DFT results

According to PBEsol, Be2Cd3Se5 in Imm2, No. 44 has a calculated band gap E_g of 1.06 eV.
At the HSE06@PBE level, BaSrZr2O6 in Imm2 shows a calculated band gap E_g of 5.36 eV.
At the BEEF-vdW level, Ca2IrO4 in I4/mmm shows a calculated band gap E_g of 0.00 eV.
At the CAM-B3LYP level, PdCs2Te2 in Immm, No. 71 shows a calculated band gap E_g of 3.92 eV.
According to optPBE-vdW, Ru2TaP2 in P-3m1, No. 164 has a calculated band gap E_g of 0.00 eV.
At the DD-r²SCANH level, SnC2N2Te2 in P-1, No. 2 shows a calculated band gap E_g of 2.55 eV.
At the HSEsol level, GaZnPd2Y4 in R-3m, No. 166 (lattice parameters set to Y4Cu2ZnGa values) shows a calculated band gap E_g of 0.00 eV.
At the HSE06 level, SrCu2Se2 in P-3m1, No. 164 shows a calculated band gap E_g of 1.66 eV.
According to HSE06, NiAs-type NbS (starting prototype: NiAs) has a calculated band gap E_g of 0.00 eV.
According to HSE06+D3, CSe2 in P42/mnm, No. 136 has a calculated band gap E_g of 3.27 eV.
At the PBEsol level, Sn2CuAg2Ni in Immm, No. 71 shows a calculated band gap E_g of 0.00 eV.
According to HSE06, ordered AgZnAl0.5Ga0.5S3 in P1, No. 1 has a calculated band gap E_g of 2.13 eV.